First-principles data

Pt3Ca2Sb [R-3m], neutral point defect Sb_Pt, supercell of 24 atoms by r2SCAN meta-GGA => mean outward shift of the defect site's first shell of neighbours 0.051 Å, largest shift of a host atom 0.157 Å
Zn4STe3 [R3m], neutral point defect Zn_Te (site 3 of 3), supercell of 32 atoms by r2SCAN meta-GGA => mean outward shift of the defect site's first shell of neighbours -0.060 Å, largest shift of a host atom 0.082 Å
HfZr3STe7 [P3m1], neutral Zr vacancy (site 2 of 3), 48-atom cell by rVV10 => mean outward shift of the defect site's first shell of neighbours -0.060 Å, largest shift of a host atom 0.111 Å
Pb7F12Cl2 [P-6], neutral point defect V_F (1-fold site), supercell of 42 atoms by HSE06 hybrid DFT (remark: doubtful: the result may have an error that comes from the set-up or the analysis) => mean outward shift of the defect site's first shell of neighbours -0.259 Å
TiTa6W5 [Immm], neutral Ti-on-W antisite (site 1 of 3), 24-atom cell by r2SCAN meta-GGA => mean outward shift of the defect site's first shell of neighbours 0.031 Å, largest shift of a host atom 0.051 Å
Ba3Sc2O7 [I4/mmm], neutral O vacancy (site 3 of 3), 24-atom cell by r2SCAN meta-GGA => mean outward shift of the defect site's first shell of neighbours 0.151 Å, largest shift of a host atom 0.387 Å
Sn5Ge2Si5 [P1], neutral point defect V_Si (next to 2 Ge, 1 Si and 1 Sn), supercell of 24 atoms by r2SCAN meta-GGA => mean outward shift of the defect site's first shell of neighbours -0.453 Å, largest shift of a host atom 1.909 Å
Co6Fe5Si [Immm], neutral point defect V_Fe (site 2 of 3), supercell of 24 atoms by r2SCAN meta-GGA => mean outward shift of the defect site's first shell of neighbours 0.013 Å, largest shift of a host atom 0.035 Å
Au8Ti [I4/mmm], neutral point defect V_Au (next to 11 Au and 1 Ti), supercell of 27 atoms by r2SCAN meta-GGA => mean outward shift of the defect site's first shell of neighbours -0.058 Å, largest shift of a host atom 0.185 Å
V4ZrHf [F-43m], neutral vanadium antisite on the zirconium site, supercell of 24 atoms by r2SCAN meta-GGA => mean outward shift of the defect site's first shell of neighbours -0.091 Å, largest shift of a host atom 0.117 Å
NbSeBr3 [P2/c], neutral point defect V_Br (site 3 of 3), supercell of 40 atoms by r²SCAN+D3(BJ) => mean outward shift of the defect site's first shell of neighbours 0.284 Å, largest shift of a host atom 0.323 Å
Cu4Nb4TaSi4 [I4/m], neutral point defect V_Si, supercell of 26 atoms by r2SCAN meta-GGA => mean outward shift of the defect site's first shell of neighbours -0.045 Å, largest shift of a host atom 0.139 Å
Ni3O4 [Cmmm], neutral point defect V_O (4-fold site), supercell of 28 atoms by r2SCAN meta-GGA (remark: doubtful) => mean outward shift of the defect site's first shell of neighbours -0.037 Å, largest shift of a host atom 0.136 Å
Ag3TaSSe3 [R3m], neutral Ag vacancy, 32-atom cell by r2SCAN meta-GGA => mean outward shift of the defect site's first shell of neighbours -0.135 Å, largest shift of a host atom 0.145 Å
PtCo3Sc2 [P6_3/mmc], neutral point defect Sc_Co, supercell of 36 atoms by DFT (PBEsol) => mean outward shift of the defect site's first shell of neighbours 0.077 Å, largest shift of a host atom 0.122 Å
Rh8Sr3B6 [Fmmm], neutral point defect V_Rh (site 1 of 3), supercell of 34 atoms by r2SCAN meta-GGA => mean outward shift of the defect site's first shell of neighbours 0.056 Å, largest shift of a host atom 0.094 Å
Mn4GeS8 [R-3m], neutral S vacancy (3-fold site), 26-atom cell by r2SCAN meta-GGA => mean outward shift of the defect site's first shell of neighbours 0.213 Å, largest shift of a host atom 0.377 Å
Sn2In3RhSr3 [P31m], neutral point defect V_Sr, supercell of 27 atoms by r2SCAN meta-GGA => mean outward shift of the defect site's first shell of neighbours -0.039 Å, largest shift of a host atom 0.089 Å
Hf3ZrS7Se [P3m1], neutral S vacancy (site 4 of 7), 36-atom cell by r²SCAN+D3(BJ) => mean outward shift of the defect site's first shell of neighbours 0.336 Å, largest shift of a host atom 0.354 Å
BaBr2 (barium dibromide) [P31m], neutral point defect V_Ba (site 2 of 2), supercell of 27 atoms by r2SCAN meta-GGA => mean outward shift of the defect site's first shell of neighbours 0.148 Å, largest shift of a host atom 0.290 Å
CoMnV6 [P4/mmm], neutral point defect v_Co, supercell of 32 atoms by r2SCAN meta-GGA => mean outward shift of the defect site's first shell of neighbours -0.064 Å, largest shift of a host atom 0.064 Å
Ba2LaZrO6 [C2/m], neutral Ba vacancy, 30-atom cell by r2SCAN meta-GGA => mean outward shift of the defect site's first shell of neighbours 0.462 Å, largest shift of a host atom 1.358 Å
Zn2Co2Cr [I4/mmm], neutral point defect Co_Cr, supercell of 25 atoms by r2SCAN meta-GGA => mean outward shift of the defect site's first shell of neighbours -0.031 Å, largest shift of a host atom 0.072 Å
W6NbTa5 [Immm], neutral point defect V_Ta (site 1 of 3), supercell of 24 atoms by r2SCAN meta-GGA => mean outward shift of the defect site's first shell of neighbours -0.060 Å, largest shift of a host atom 0.065 Å